We ran RPBE on r2SCAN geometries on one impact of a neutral 35 eV Ar atom on rearranged form of amorphous Si3N4 with F and NH (incident along the normal, aimed at a point 0.1 Å from the highest Si atom, on a line that passes 0.69 Å from F 0.6 Å above the top and 0.10 Å from Si 0.8 Å below the top, slab at 0 K) (remark: not checked against measurements; a longer run might end differently; one trajectory, not a mean; a learned potential made the glass) and found that its ΔE from the pre-impact slab and free projectile to the relaxed slab and everything that left it, at rest is 2.58 eV.
We ran r2SCAN+rVV10 on r2SCAN geometries on one impact of a neutral 25 eV Cl atom on (2×1)-reconstructed silicon (100) surface with one fluorine atom bonded to each dimer atom (perpendicular incidence, path 1.31 Å from one Si lying 2.5 Å below the top and 0.63 Å from a second Si lying 3.9 Å below the top, slab temperature 0 K) (remark: not checked against measurements; not converged with the k-mesh; one trajectory, not a mean) and found that its long-term energy change, relaxed Cl-bearing slab and sputtered species at rest, relative to the intact slab plus the free Cl projectile is 2.90 eV.
When one impact of a neutral 50 eV Ar atom on hydroxylated monoclinic HfO2(001), with 7.6 bridging OH per nm², after adding 7.6 HF per nm² (incident along the normal, aimed at a point 0.1 Å from the highest Hf atom, on a line that passes 0.70 Å from F at the top and 1.99 Å from H at the top, slab at 0 K) is calculated with RPBE on r2SCAN geometries (remark: not checked against measurements; a longer run might end differently; an atom too slow to escape was removed all the same; one trajectory, not a mean), the ΔE from the pre-impact slab and free projectile to the relaxed slab and everything that left it, at rest is 1.90 eV.